r²SCAN predicts that the Y2RhSi2 (010) surface (No. 12) (t_film = 6.3 Å) has a D(E) averaged from about 0.2 eV below to about 0.2 eV above EF of 0.750 states/eV per atom.
HISS gives YCu4 (No. 139) a D(E) averaged from about 0.2 eV below to about 0.2 eV above EF of 0.326 states/eV per atom.